{"formula": "C adlayer on the Ir(211) surface", "case": "slab area 1.09 × 10⁻¹⁴ cm² per cell", "xc": "rev-vdW-DF2", "remark": "the surface itself rearranges; at best metastable in rev-vdW-DF2; lies above a mixture of thinner and denser layers in rev-vdW-DF2; may be far too high, as forms that rebuild the surface were set aside", "WF at 12.8 per nm² [eV]": 5.58, "mean Bader charge per adsorbate at 12.8 per nm² [e]": -0.47}
{"formula": "clean Ru(0001)", "case": "reaction HfCp(NMe2)3 → Hf(C5H5)(NMe2)2* + NMe2* (HfCp(NMe2)3 = (cyclopentadienyl)tris(dimethylamido)hafnium) at a full inhibitor layer of trimethylamine (bound by NMe3 → C3H8N* + ½ H2; 3.2 per nm²), less one molecule per cell,, 1.57 nm² slab cell, gas phase at 10 Pa", "xc": "transition-state theory on rev-vdW-DF2//r2SCAN+rVV10", "remark": "not checked against measurements; an unconfirmed saddle; the inhibitors move aside, over an unknown barrier; the product can fall back, so it assumes a further step that takes 1 s; with estimated vibrations", "log10 of the site-normalised net rate (s⁻¹) at 150 °C, parallel reactions not considered": -34.7, "log10 of the site-normalised net rate (s⁻¹) at 250 °C, parallel reactions not considered": -32.0, "log10 of the site-normalised net rate (s⁻¹) at 350 °C, parallel reactions not considered": -30.1}
{"formula": "Al/Ta-substituted BaTiO3 in the perovskite structure (1 Ti-site Al and 1 Ti-site Ta per 8 f.u.)", "case": "lowest-energy configuration found, zero stress, space group Cm, pseudocubic axes with a ≤ b ≤ c", "xc": "LDA", "remark": "the same calculation in r2SCAN+rVV10 missed its lab check; the cell is polar, so this may be a frozen ferroelectric's response", "soft-mode frequency ωs in the a direction [cm-1]": 123, "soft-mode frequency ωs in the b direction [cm-1]": 121, "soft-mode frequency along the c axis [cm-1]": 121, "relative contribution of the soft mode to the lattice dielectric constant along a": 0.14, "soft-mode dielectric strength normalised to the sum over all polar phonons (E ∥ b)": 0.24, "relative contribution of the soft mode to the lattice dielectric constant along c": 0.24}
{"formula": "antipolar orthorhombic (Pbca) HfO2 doped with 6.25 cat.% Si", "case": "on a (111) polar-phase template at -1% epitaxial strain, in its own energetically favored orientation, one Hf30Si2O64 quasirandom configuration", "xc": "r2SCAN+rVV10", "remark": "not checked against measurements", "shortest lattice parameter of the pseudocubic cell [Å]": 4.966, "intermediate pseudocubic lattice parameter [Å]": 5.015, "maximum pseudocubic lattice parameter [Å]": 5.183}
{"formula": "amorphous phase of In-Ga-Zn-O with 1:3:6 cation stoichiometry", "case": "O atom (bonded to 1 Ga and 2 Zn; 2.87 Å from the defect) at an O vacancy holding one H (charge -1; as H on metal; the missing O was bonded to 1 In and 2 Zn; nearest metals Zn at 1.8 Å, In at 2.1 Å, Zn at 2.8 Å, Zn at 2.8 Å and Zn at 3.0 Å)", "xc": "LAK on r2SCAN geometries", "remark": "such values missed their lab check; a learned potential made the glass; it may ionize in a larger cell; metals trap two of the electrons, and in HSE06 such forms are almost never as stable as charge +1", "¹⁷O NMR quadrupolar coupling parameter C_Q [MHz]": 5.00}
{"formula": "MgF2(110)", "case": "reaction Mg* + 2 F* + TMEDA(g) → Mg vacancy + MgF2(TMEDA)(g) (TMEDA = tetramethylethylenediamine) at a top Mg atom (originally bonded to 5 F), periodic surface cell, 1.58 nm² in area", "xc": "HSE06-D3(BJ)//r2SCAN+rVV10", "remark": "not checked against measurements", "energy change of the overall reaction per etched atom [eV]": 3.73}
{"formula": "one Hf atom on free-standing monolayer 1H-WS2 with two S vacancies, one in each face and as close as they can be", "case": "where it lands, in a periodic sheet of 79 atoms", "xc": "r2SCAN+rVV10", "ε_HOMO relative to E_vac on the atom's side [eV]": -5.23, "bottom empty electronic level, measured from the vacuum level on the side where the atom sits [eV]": -3.90}
{"formula": "Al(EtCp)I2 adsorbed on Al/Ir-terminated IrAl(110)", "xc": "rev-vdW-DF2", "remark": "this method missed its lab check on binding energies", "harmonic Gibbs free energy of adsorption at 10 Pa and 200 °C [eV]": -2.12, "harmonic Gibbs free energy of adsorption at 10 Pa and 300 °C [eV]": -1.79, "harmonic Gibbs free energy of adsorption at 10 Pa and 400 °C [eV]": -1.47}